Computed values

formula, case, theory, remark, result
bare β-Si3N4(0001), "surface Si atom (bonded to 3 N, and to F of the adsorbate; 0.3 Å below the adsorbate-free surface's top heavy atom; one of 3 alike) beside the adsorbed product of the step WF5* → WF4* + F* (earlier: WF6 dissociates at its bond to F), coverage 0.67 per nm²", PBEsol ΔSCF on r²SCAN+rVV10 geometries, "its lab check passed, but had no case like this; the surface is metastable, as it has a lower form; the product may have lower forms", "EB(Si 2p3/2) (adsorbate-free surface E_vac = 0, calibrated to one experimental line) 107.94 eV; silicon 2p3/2 core-electron binding energy shift (ΔCEBE) from the same level in the substrate 1.21 eV"
OH-terminated Si(111) (one OH per surface Si atom), "surface Si atom (bonded to O and 2 Si, and to O of the adsorbate; 1.4 Å below the adsorbate-free surface's top heavy atom) beside reacted MoO2Cl2 (split into Cl2MoO (on O) and O (on Si)), coverage 0.87 per nm²", r²SCAN ΔSCF on r²SCAN+rVV10 geometries, "its lab check passed, but had no case like this; an idealized termination; other products may be lower", "EB(Si 2p3/2) (adsorbate-free surface E_vac = 0, calibrated to one experimental line) 105.12 eV; silicon 2p3/2 core-electron binding energy shift (ΔCEBE) from the same level in the substrate 1.50 eV; ΔBE_initial(Si 2p3/2) vs. substrate peak 0.81 eV; Si 2p3/2 XPS shift due to final-state effects, measured from the substrate's own peak 0.69 eV"